formula & space group & functional & net magnetization [Bohr magnetons per atom] \\
\hline
cubic Nb$_4$CN$_3$ & Pm-3m, cubic & r2SCAN & 0.0 \\
hexagonal HfCu$_2$ & P6/mmm, hexagonal & r2SCAN & 0.0 \\